First-principles data

| Formula | System | Method | Remark | Result |
|---|---|---|---|---|
| Ga<sub>2</sub>O<sub>3</sub> with an amorphous structure | Ga atom (bonded to 4 O; 3.57 Å from the defect) at an O vacancy (charge +2; the missing O was bonded to 3 Ga; nearest metals Ga at 2.2 Å, Ga at 2.5 Å, Ga at 2.5 Å, Ga at 3.0 Å and Ga at 3.6 Å) | r²SCAN | not checked against measurements; a learned potential made the glass; without the cell's charged background, about 0.2 eV higher per unit of positive charge; with the core hole its sign may differ | initial-state Ga 1s binding-energy shift (relative to its element's mean in the defect-free film) -0.14 eV; initial-state Ga 1s binding-energy shift (relative to the same atom without the defect) -0.30 eV |
| the reaction Mo((CH3)3CN)2(N(CH3)2)2* → Mo((CH3)3CN)2(N(CH3)2)* + N(CH3)2* on Mo(110) precovered with 11.4 Si per nm² | 1.75 nm² cell | harmonic transition-state theory on rev-vdW-DF2 | this method missed its lab check on clean surfaces' barriers; the surface itself rearranges; may be too fast, as any rise to the separated fragments isn't counted | log10 of the forward rate constant in s⁻¹ (200 °C) 6.2; log10 of the forward rate constant in s⁻¹ (300 °C) 7.5; log10 of the forward rate constant in s⁻¹ (400 °C) 8.4; log10 of the reaction probability per collision from the gas (300 °C) 0.0 |
| amorphous solid Ti<sub>36</sub>Al<sub>54</sub>O<sub>10</sub> | liquid-quenched, without atomic vibrations | PBEsol + Kubo-Greenwood | the same calculation in r2SCAN missed its lab check on glasses; a learned potential made the glass | residual resistivity 193 μΩ cm |
| system of one C atom and an unsupported 1H-WSe<sub>2</sub> monolayer with one vacant Se site in its upper face | - | transition-state theory on HSE06-D3(BJ) on r2SCAN+rVV10 geometries | not checked against measurements; bonds of the sheet break open; only between two bound sites, not for getting free; rough, by a factor of ten or more; no tunnelling | log10 of the rate of crossing the barrier through the sheet in s⁻¹ (from where it lands from above, 25 °C) -74.6; log10 of the rate of crossing the barrier through the sheet in s⁻¹ (from where it lands from above, 400 °C) -25.7 |
| aqueous cleavage of the Si-H bond of Si(OH)-H on an edge of a ten-atom cage cut from silicon and capped with H, as on a (100) face (a cluster model of silicon) by acid hydrolysis with H3O⁺ | explicit solvation by 3 extra waters, 1 molar etchant, direct channel, not via an adduct | r2SCAN-D4/SMD//B3LYP-D4 | this method missed its lab check; the change with temperature is unreliable; probably too high, as the hydronium must stay beside the bond | log10 of the Eyring rate per bond in s⁻¹ (80 °C, 1 mol/L of etchant) -4.5; log10 of the Eyring rate per bond in s⁻¹ (160 °C, 1 mol/L of etchant) -3.0 |
| Mg segregated at the Σ9 (114)[1-10] symmetric tilt grain boundary in fcc Rh | 1.23 nm² per solute atom | GGA-PBEsol | the same calculation in r2SCAN missed its lab check | segregation energy from a substitutional site in bulk Rh (negative if bound) (most stable site) -0.70 eV |
| amorphous indium zinc oxide with an atomic In:Zn ratio of 2:1 | Zn atom (bonded to 5 O and 1 H; to 5 O without the defect; 2.25 Å from the defect) at interstitial H (charge -1; as H on metal; nearest metals Zn at 1.6 Å, Zn at 2.2 Å, Zn at 2.7 Å, In at 2.8 Å and Zn at 3.0 Å) | r²SCAN | such values missed their lab check; a learned potential made the glass; usually not the lowest form at this charge; includes a lasting rearrangement of the glass; the sign means little, as η is near 1 | quadrupole coupling C_Q of ⁶⁷Zn 14.0 MHz; field-gradient asymmetry η 0.99 |
| S migration at Ru(0001) (toward the bulk) | 1.7 S atoms/nm², from the most stable surface site to the most stable site 2.15–4.3 Å below the surface | RPBE on rescaled rev-vdW-DF2 geometries | not checked against measurements; the saddle leads to a state with a displaced host atom | overall barrier (without zero-point energy) 6.57 eV |
| the reaction SiH3CH3* → SiH2CH3* + H* on Si-terminated MnP-type RhSi(011) (axes b < a < c) precovered with 4.4 PF3 per nm² | 1.58 nm² cell | r2SCAN+rVV10//rev-vdW-DF2 | the same calculation in rev-vdW-DF2 missed its lab check on clean surfaces' barriers; it binds differently on the clean surface; the top lies below the separated reactants or products | energy of the transition state less that on the clean surface, both relative to the gas 0.13 eV |
| the gas-phase protolysis SiF3OCH3 + CH3OH → SiF2(OCH3)2 + HF | - | transition-state theory with Eckart tunneling on CCSD(T)//ωB97X-D3(BJ) | the same calculation in ωB97M-V missed its lab check on rates | log10 of the rate constant in cm³ molecule⁻¹ s⁻¹ (100 °C, high-pressure limit) -27.6; log10 of the rate constant in cm³ molecule⁻¹ s⁻¹ (200 °C, high-pressure limit) -24.9; log10 of the rate constant in cm³ molecule⁻¹ s⁻¹ (300 °C, high-pressure limit) -23.1; log10 of the rate constant in cm³ molecule⁻¹ s⁻¹ (400 °C, high-pressure limit) -21.8 |
| otherwise clean InP(111)A-2×2 | reaction AsH2C(CH3)3(g) + CH3* → AsHC(CH3)3* + CH4(g) (exchange with a surface group; the molecule's H atom bonds to the surface group's C atom, and the rest of the molecule stays on the surface) at a surface In atom, a neighbouring P bears H, 1.80 nm² cell | r2SCAN+rVV10 | not checked against measurements | adsorption energy before reaction (negative if bound) -0.84 eV; reaction energy (from the separated reactants to the separated products) -1.24 eV; reaction energy (from the separated reactants to the adsorbed products, before desorption) -1.45 eV; desorption energy of the gaseous product 0.20 eV |
| cuprite (Cu<sub>2</sub>O) | Mg-on-Cu substitution (Mg<sub>Cu</sub>), total spin moment of 1 μB in the 0 charge state and 0 μB in the -1 charge state, with a metastable structure in the 0 charge state | HISS | this method missed its lab check | transition level above valence band (0/-1) 2.14 eV; transition level below conduction band (0/-1) 0.71 eV |
| amorphous phase of In-Ga-Zn-O with 1:3:6 cation stoichiometry | O atom (bonded to 1 In, 2 Ga and 1 Zn; 2.86 Å from the defect) at interstitial H (charge -1; as a hydroxyl; nearest metals Ga at 2.5 Å, Zn at 2.7 Å, Ga at 2.8 Å, Zn at 2.9 Å and In at 2.9 Å) | HSE06 on r2SCAN geometries | such values missed their lab check; a learned potential made the glass; metals trap two of the electrons, and in HSE06 such forms are almost never as stable as charge +1; includes a lasting rearrangement of the glass | quadrupole coupling C_Q of ¹⁷O -1.48 MHz |
| wurtzite Zn<sub>0.67</sub>Mg<sub>0.33</sub>O(0001) film sandwiched between two Ta(110) electrodes under short-circuit boundary conditions | 8 cation planes thick, ordered alloy with zigzag chains of the rarer cation, bcc Ta strained to fit the film, single domain, planes counted from the interface that the polarization points away from | r2SCAN+rVV10 | not checked against measurements; an interface reacted | density of states at the Fermi level in cation plane 7 0.020 per eV per cation; density of states at the Fermi level in cation plane 8 0.059 per eV per cation |
| three-coordinated Si defect (2 × Si, 1 × O neighbors) near the interface of Si(001) with Al<sub>2</sub>O<sub>3</sub> | 0.6 Å into the Si from interface 2, the lower (001) face of Si against Al2O3, total charge 0, reaction: Si• + HF → Si-F + H | RPBE | one path at one site in one model; the released atom ends up bonded, not free; an end point may not be fully relaxed; more than one step, with one saddle converged; not checked against measurements | energy of the transition state relative to the neutral dangling bond alone and HF in the gas 1.22 eV |
| BAs (F-43m) with Si on 6.25% of the As sites (2.3×10²¹ cm⁻³) | periodic array of neutral dopants, at the undoped r2SCAN lattice, no spin-orbit coupling | HSE06 on r2SCAN geometries | not checked against measurements | number of free holes per dopant 1; computed band gap of the undoped host 1.820 eV |
| gas-phase protolysis MgCp2 + HCOOH → Mg(HCOO)Cp + CpH | - | ωB97M-V//ωB97X-D3(BJ) | - | reaction enthalpy at 298 K -64.3 kJ/mol; Gibbs energy of reaction at 100 °C and 1 bar -74.9 kJ/mol; Gibbs energy of reaction at 200 °C and 1 bar -77.7 kJ/mol; Gibbs energy of reaction at 300 °C and 1 bar -80.4 kJ/mol; Gibbs energy of reaction at 400 °C and 1 bar -83.1 kJ/mol |
| RP-phase Ca<sub>4</sub>Ti<sub>3</sub>O<sub>10</sub> | (001) film at +2% biaxial strain, space group Pc | GGA-PBEsol | not checked against measurements; the Ruddlesden-Popper cell can't hold tilts that may lower it | strain energy relative to the stress-free cell 115.9 meV per formula unit; mean in-plane stress (positive if tensile) 3.9 GPa |
| clean (10-10) face of InN | reaction Zn(C2H5)2(g) → ZnC2H5* + C2H5* (dissociative adsorption; ZnC2H5 goes to the N atom and C2H5 to the In atom) at two bonded surface atoms (bare In and bare N), 1.61 nm² slab cell | HSE06-D3(BJ)//r2SCAN+rVV10 | not checked against measurements | adsorption energy before reaction (negative if bound) -1.86 eV; reaction energy (from the separated reactants to the product) -2.83 eV |
| the gas-phase dissociative ionization e⁻ + S(NHMe)(NEtMe) → S(NEtMe)⁺ + NHMe + 2 e⁻ | - | CCSD(T)//ωB97X-D3(BJ) | not checked against measurements | thermochemical threshold energy at 0 K 9.75 eV |
| layered hexagonal (held flat) GaN with Ca on 8.33% of the cation sites and Ti on 8.33% of the cation sites | clamped to the wurtzite phase's (0001) plane at -2% biaxial strain, one quasi-random Ga40Ca4Ti4N48 cell | r²SCAN | not checked against measurements | lattice constant a 3.181 Å; lattice constant c 5.366 Å |
| MgCl2(10-14) | ligand transfer Cl* + Si(CH3)3(NMe2) → NMe2* + SiCl(CH3)3, which hands NMe2 to a top Mg atom (originally bonded to 5 Cl), 1.56 nm² cell | rev-vdW-DF2//r2SCAN+rVV10 | r2SCAN+rVV10 missed its lab check on barriers; includes a rearrangement after desorption | overall barrier (largest rise from any state to a later one, desorption included) 2.16 eV |
| amorphous indium gallium oxide with an atomic In:Ga ratio of 2:1 | O atom (bonded to 2 In and 1 Ga; 3.81 Å from the defect) at interstitial H (charge -1; as a hydroxyl; nearest metals Ga at 2.4 Å, In at 2.5 Å, In at 2.6 Å, In at 2.6 Å and In at 2.9 Å) | r²SCAN | not checked against measurements; a learned potential made the glass; it may ionize in a larger cell; metals trap two of the electrons, and in HSE06 such forms are almost never as stable as charge +1; without the cell's charged background, about 0.2 eV higher per unit of positive charge; with the core hole its sign may differ | initial-state O 1s binding-energy shift (relative to its element's mean in the defect-free film) -0.17 eV; initial-state O 1s binding-energy shift (relative to the same atom without the defect) 0.21 eV |
| CH<sub>3</sub>CH(CH<sub>2</sub>)CH<sub>3</sub>/Al<sub>3</sub>Ta(110) (Al-terminated, Al precoverage 17.2 nm⁻²) | simulation cell of 1.4 nm² in the surface plane | r2SCAN+rVV10//rev-vdW-DF2 | the same calculation in rev-vdW-DF2 missed its lab check on clean surfaces; the surface itself rearranges | formation energy (against CH4(g) and H2(g)) 2.82 eV; change in adsorption energy from the clean surface (positive if weaker) 0.39 eV |
| amorphous indium gallium oxide with an atomic In:Ga ratio of 3:1 | O atom (neighbours Ga at 1.98 Å (which has 4 O), Ga at 2.08 Å (5 O), In at 2.24 Å (5 O), In at 2.29 Å (5 O); 2.19 Å from the defect) at an O vacancy (charge +2; the missing O was bonded to 2 In and 1 Ga; nearest metals In at 2.3 Å, Ga at 2.3 Å, In at 2.4 Å, Ga at 3.2 Å and In at 3.4 Å) | r2SCAN with a full core hole | such values missed their lab check; a learned potential made the glass; includes a lasting rearrangement of the glass | shift of the onset of the O K-edge absorption (relative to the same atom without the defect) -0.20 eV; shift of the centroid of the O K-edge absorption (relative to the same atom without the defect) -0.37 eV |
| hydroxylated monoclinic ZrO<sub>2</sub>(-111) surface (4.5 bridging OH/nm²) | Cl atom (bonded to Zr of the surface; accepting 2 H bonds from O) of reacted SOCl2 (split into OS (on O and Zr), HCl (with H from the slab, on Zr) and Cl (on Zr)), coverage 0.75 × 10¹⁴ cm⁻² | PBEsol ΔSCF on r2SCAN+rVV10 geometries | its lab check passed, but had no case like this; other products may be lower | core-level Cl 2p3/2 binding energy (from the vacuum level of the adsorbate-free surface, calibrated to one measured line) 202.29 eV |
| rock salt Zn0.67Mg0.33O with S on 8.33% of the anion sites | zero stress, one Zn<sub>32</sub>Mg<sub>16</sub>O<sub>44</sub>S<sub>4</sub> special quasirandom structure (SQS) | r²SCAN | the same calculation in r2SCAN+rVV10 missed its lab check | energy relative to the wurtzite phase 157.1 meV per formula unit |
| amorphous-phase ZnSnO<sub>3</sub> | reaction Sn-O + NH3 → Sn-NH2 + H-O of one molecule with one Sn-O bond, for cleavage of one typical Sn–O bond of length 2.06 Å, Sn center bound to 6 O, departing O bound to 2 Zn and 2 Sn, angles at O of 91°, 98° and 104° to the bond | r2SCAN on r2SCAN+rVV10 geometries | not checked against measurements; a learned potential made the glass; other bonds change too; the search is unsure in glasses with a metal; includes a lasting rearrangement of the glass | energy of the molecule beside the bond before it reacts (relative to the free gas and the empty glass) 1.66 eV |
| hydroxylated α-Al<sub>2</sub>O<sub>3</sub>(0001) (15.3 bridging OH nm⁻²) | reaction O-H* + TiBr4 → O-TiBr3* + HBr (first ligand exchange), periodic cell with a 1.37 nm² cross section | RPBE//r2SCAN+rVV10 | not checked against measurements | adsorption energy before reaction (negative if bound) 0.50 eV; reaction energy (from the separated reactants to the separated products) 0.47 eV; reaction energy (from the separated reactants to the separated products, at the best site found) -0.06 eV; reaction energy (from the separated reactants to the adsorbed products, before desorption) 0.42 eV; desorption energy of the gaseous product 0.05 eV |
| bare (111)-oriented palladium surface | surface Pd atom (bonded to 9 Pd, and to 2 C of the adsorbate; 0.4 Å above the adsorbate-free surface's top heavy atom) beside reacted Mo(CO)6 (split into C5MoO5 (on Pd) and CO (on Pd)), coverage 0.95 × 10¹⁴ cm⁻² | r2SCAN on r2SCAN+rVV10 geometries | other products may be lower | Bader charge of Pd (ground state) 0.10 e; Bader charge of Pd (with the core hole, counting its charge) 0.29 e |
| amorphous-phase InGaZnO<sub>4</sub> | reaction In-O + HF → In-F + H-O of one molecule with one In-O bond, at one 2.1 Å bond picked for a low product, with the attacked In bonded to 5 O, and the leaving O to 2 In and 2 Zn at angles of 101°, 119° and 128° to the bond | PBE0-D3(BJ) on r2SCAN+rVV10 geometries | the same calculation in r2SCAN+rVV10 missed its lab check on reaction energies; a learned potential made the glass; the search is unsure in glasses with a metal; the molecule falls apart with no barrier; the attacked bond doesn't fully break | reaction energy (from the free gas and the empty glass, negative if favourable) -1.07 eV |
| monoclinic HfO<sub>2</sub> | La–La complex (La<sub>Hf</sub>–La<sub>Hf</sub>), charge -1, spin 1/2, about C1 symmetry, nucleus: Hf with 7 O at 2.05 to 2.24 Å, 2.15 Å from the atom with the most spin | DD-PBE0 on HSE06 geometries | this charge is never the stable one; the isotropic part lacks core polarization | isotropic ¹⁷⁷Hf hyperfine coupling a -18.0 MHz; axial ¹⁷⁷Hf hyperfine coupling b (A∥ = a + 2b) -0.64 MHz |